First-principles data

Compound, Symmetry, System, Theory, Result
BiCa2I, "R-3m, #166", carriers: holes, HSE06 hybrid DFT, "smallest principal hole effective mass in HSE06 without spin-orbit coupling 0.78 mₑ; heaviest-direction effective mass of holes from the HSE06 hybrid functional neglecting spin-orbit interaction 1.81 mₑ; assured valence-band density of states effective mass at the HSE06 level without spin–orbit interaction 1.50 mₑ; valence band complexity factor Nv*K* from HSE06 without spin-orbit coupling 1.9; assured hole complexity factor calculated with the HSE06 hybrid functional neglecting spin–orbit coupling 1.9; minimum vertical VB1–VB2 splitting near the valence band edge (HSE06, no SOC) 0.00 eV"
Nb2CdCaO7, "Ima2, #46", (100)-oriented surface, DFT (PBEsol), surface formation energy 1.20 J m⁻²
Mn2YSi2, "I4/mmm, #139", -, SCAN, mean atomic volume 15.6 Å3/atom
Sn6BiTlTe8, "Fm-3m, #225", -, r2SCAN+rVV10, mean atomic volume 32.4 Å3/atom
ReNb4, "I4/m, #87", -, r2SCAN meta-GGA, mass density 10.75 g/cm³; energy relative to the most stable decomposition products 17 meV/atom; energy of cohesion 6.83 eV per atom; density of states at the Fermi level 0.81 per eV per atom
Ni7Er3B2, "P6_3/mmc, #194", -, r2SCAN meta-GGA, ΔHf -0.55 eV per atom
Zn2MgN2, "P-3m1, #164", -, DFT (PBEsol), shear modulus G 64 GPa; elastic modulus (E) 167 GPa
NaKCsPO4, "P2_13, #198", -, r2SCAN meta-GGA, mass density 3.52 g/cm³; energy relative to the most stable decomposition products 47 meV/atom; energy of cohesion 4.51 eV per atom
ordered Ta0.5Nb0.5, "Cmmm, #65", -, r2SCAN meta-GGA, mean atomic volume 18.5 Å3/atom
Ca16Si3Sb2Te7, "Pm, #6", -, r2SCAN+rVV10, ΔHf -1.28 eV per atom
AgAu2TaTe4, P4/n, -, HSE06 with spin-orbit coupling, calculated VBM–CBM gap 0.96 eV
Zn3Li4S5, "I-4m2, #119", -, HSE06 hybrid DFT, calculated direct band gap 3.78 eV
WTa2Rb2TeO12, "C2/m, #12", -, r2SCAN meta-GGA, bulk modulus 128 GPa
half-Heusler SnCoNb, -, H interstitial, r2SCAN meta-GGA, binding energy of a single interstitial H atom -1.04 eV; excess volume of the cell with one added H atom over the pristine cell 3.0 Å³; change in the cell's net magnetic moment due to a single hydrogen interstitial 0.00 μ_B
Nb2O3, R-3, -, r2SCAN meta-GGA, mass density 5.69 g/cm³; energy relative to the most stable decomposition products -24 meV/atom; energy of cohesion 6.86 eV per atom
Cd9Te7Se2, "P-4m2, #115", -, HSE06 hybrid DFT, calculated VBM–CBM gap 1.32 eV